DFT results

1. TiMnCoGe in F-43m: DFT-r2SCAN harmonic mean of the directional hole effective masses 0.406 m_e
2. SbGaO3 in Cm: DFT-PBEsol harmonic mean of the directional hole effective masses 1.389 m_e, G_VRH 41.63 GPa, Hill-averaged Young's modulus 106.7 GPa, ν_VRH 0.281, polycrystalline longitudinal sound velocity 4.711 km s⁻¹, shear sound speed (polycrystalline) 2.600 km s⁻¹
3. ThCsS2F in P21/m: DFT-PBEsol (remark: doubtful) harmonic mean of the directional hole effective masses 1.454 m_e
4. HfZr2S2Se4 in Cm: HSE06+D3(BJ) harmonic mean of the directional hole effective masses 0.297 m_e
5. Bi5SbS2Te7 in Cm: vdW-DF2 harmonic mean of the directional hole effective masses 0.309 m_e
6. Sr3SeTeS in C2/m: DFT-HSE06 harmonic mean of the directional hole effective masses 0.425 m_e, E_mix (ref. Sr3SeTe2 and Sr3SeS2, both P-3m1) 39.27 meV/atom
7. Zn2Cd3Te4Se in Cm: WC harmonic mean of the directional hole effective masses 0.156 m_e, E_mix (ref. Cd3Zn2Se5 and Cd3Zn2Te5, both Cm) 9.708 meV/atom
8. GaSeF in Pnnm: OFR2 (remark: doubtful) harmonic mean of the directional hole effective masses 0.998 m_e
9. LaHCl2 in R3m: optB88-vdW (remark: doubtful) harmonic mean of the directional hole effective masses 3.464 m_e
10. Mg5CaSe6 in P31m: MS1 harmonic mean of the directional hole effective masses 0.745 m_e
11. CsS in P-62m: DFT-PBEsol harmonic mean of the directional hole effective masses 1.683 m_e
12. Hg2NaKBr6 in R-3: DFT-r2SCAN (remark: doubtful) harmonic mean of the directional hole effective masses 1.744 m_e
13. AuAgY2Ba2Te6 in Amm2: rMS-RPBEl harmonic mean of the directional hole effective masses 0.306 m_e, E_mix (ref. BaYAgTe3 and BaYAuTe3, both Cmcm) -0.194 meV/atom
14. ordered WTe1.5S0.5 in Cm: rVV10 harmonic mean of the directional hole effective masses 1.401 m_e, G_VRH 29.21 GPa, Hill-averaged Young's modulus 71.23 GPa, ω_max(Γ) of the simulation cell 344.0 cm^-1, E_mix (ref. WS2 and WTe2, both P63/mmc) 31.72 meV/atom, ν_VRH 0.219
15. AlGa2PAs2 in Imm2: DFT-r2SCAN harmonic mean of the directional hole effective masses 0.207 m_e
16. ordered ZnSe0.25Te0.75 in Cm: BEEF-vdW harmonic mean of the directional hole effective masses 0.204 m_e
17. Ag2HgGeSe2Te2 in Fmm2: DFT-HSE06 (remark: doubtful: the gap is so narrow that the bands may be inverted) harmonic mean of the directional hole effective masses 0.121 m_e
18. Sc5RbTe7Se in Cm: DFT (LDA) harmonic mean of the directional hole effective masses 0.225 m_e
19. SrCuO6I in P312: DFT-r2SCAN (remark: doubtful) harmonic mean of the directional hole effective masses 4.316 m_e
20. ZnIn4P4S in R3m: PBEsol+U harmonic mean of the directional hole effective masses 0.158 m_e
21. Zn3Cd2S2Se3 in R3m: DFT (LDA) harmonic mean of the directional hole effective masses 0.229 m_e
22. PtZrSSe3 in Pm: r2SCAN+D3(BJ)-ATM harmonic mean of the directional hole effective masses 0.574 m_e
23. TeSe2 in C2, sheet, 3 ML: SCAN+rVV10 harmonic mean of the directional hole effective masses 0.299 m_e
24. SnGeS3 in P21/c, sheet, number of layers: 1: rVV10 harmonic mean of the directional hole effective masses 1.014 m_e
25. AlCdCl4 in P-1: HSE06+D3 (remark: doubtful) harmonic mean of the directional hole effective masses 3.089 m_e
26. Cd3Mg2STe4 in Imm2: OFR2 harmonic mean of the directional hole effective masses 0.503 m_e
27. Sr2AsBr in I41/amd: DFT-PBEsol harmonic mean of the directional hole effective masses 0.497 m_e
28. CsAuS2 in P4/mbm: HLE17 (remark: doubtful) harmonic mean of the directional hole effective masses 1.700 m_e
29. InCaO2Cl in C2/m: OFR2 (remark: doubtful) harmonic mean of the directional hole effective masses 4.913 m_e
30. W3SeO12 in R-3: EV93 (remark: doubtful) harmonic mean of the directional hole effective masses 3.970 m_e
31. ordered Sn2.5Si0.5N4 in R-3m: AM05 harmonic mean of the directional hole effective masses 0.783 m_e, E_mix (ref. Si3N4 and Sn3N4, both Fd-3m) 85.02 meV/atom
32. HfCu2Se3 in P21/m, sheet, number of layers: 1: rVV10 harmonic mean of the directional hole effective masses 0.537 m_e